Calculated properties

Q: What does HSE06 give for a Cd dopant on a Pd site in tetragonal CaPd2Au4 intermetallic (space group I4/mmm, tetragonal) (1 in every 8 substituted)?
A: The DOS within ~0.4 eV of EF is 0.232 states/eV per atom.

Q: What does BEEF-vdW give for an Al dopant on a Pt site in rhombohedral Sc4RhPt2Pd intermetallic (space group R-3m, rhombohedral) (1 in every 8 substituted)?
A: The DOS within ~0.4 eV of EF is 0.649 states/eV per atom.

Task: estimate the vdW-DF2 result for ZnCr2Te4 (space group Fd-3m).
Answer: DOS within ~0.4 eV of EF 0.208 states/eV per atom, spin polarization around the Fermi energy 72.96 % and largest local magnetic moment (spin contribution) 3.305 Bohr magnetons

Task: estimate the N12 result for Hg substituting for Au (next to 2 Au, 3 In and 4 Sb) in Au4In3Sb (space group Pmm2) (25% Hg).
Answer: DOS within ~0.4 eV of EF 0.383 states/eV per atom

Task: estimate the PBEsol result for orthorhombic Sn8C4AsPSe2 (space group Imm2, orthorhombic).
Answer: DOS within ~0.4 eV of EF 0.252 states/eV per atom and formation energy referenced to the P-6m2 phases of Sn4C2AsSe and Sn4C2PSe 2.957 meV/atom

Measurements on GaFe3 (Fm-3m) find an ordered moment of 1.5 μB (for Fe, 298 K, site A).
Task: estimate the TM result for D03 GaFe3.
Answer: DOS within ~0.4 eV of EF 0.920 states/eV per atom, spin polarization around the Fermi energy -46.21 % and largest local magnetic moment (spin contribution) 2.403 Bohr magnetons

Q: What does r2SCAN give for a Fe dopant on a Ti site in cubic Laves phase Cr2Ti (1 in every 8 substituted)?
A: The DOS within ~0.4 eV of EF is 0.693 states/eV per atom, the spin polarization around the Fermi energy is 17.86 %, the net μ_spin per cell is 3.789 Bohr magnetons and the largest local magnetic moment (spin contribution) is 3.009 Bohr magnetons.

Q: What does HSE06 give for Cd substituting for In (site 3 of 5) in Sr3ScIn12 (space group P4/mmm) (1 in 24)?
A: The DOS within ~0.4 eV of EF is 0.406 states/eV per atom.

Q: What does HSE06 give for a Pb dopant on a Mg site (6-fold site) in hexagonal SrMg5 intermetallic (space group P6/mmm, hexagonal) (1.67% Pb-doped)?
A: The DOS within ~0.4 eV of EF is 0.483 states/eV per atom.

Task: estimate the r2SCAN result for neutral antisite P on the As sublattice in tetragonal Ni4CaAsP2 (space group P4/mmm, tetragonal) (32-atom supercell).
Answer: DOS within ~0.4 eV of EF 0.615 states/eV per atom

Task: estimate the r2SCAN result for a Ni dopant on a Ru site (site 3 of 3) in rhombohedral Ru5Co2 intermetallic (space group R-3m, rhombohedral) (5% Ni-doped).
Answer: DOS within ~0.4 eV of EF 1.034 states/eV per atom, spin polarization around the Fermi energy -17.00 %, net μ_spin per cell 16.41 Bohr magnetons and largest local magnetic moment (spin contribution) 1.931 Bohr magnetons

Q: What does LDA give for a neutral Sc monovacancy (next to 4 In and 8 Sc) in tetragonal ordered Sc3In0.5Ga0.5 (space group P4/mmm, tetragonal) (32-atom supercell) (remark: doubtful: the average over energy may be far from the value at the Fermi level itself, and can even change the other way)?
A: The DOS within ~0.4 eV of EF is 1.361 states/eV per atom.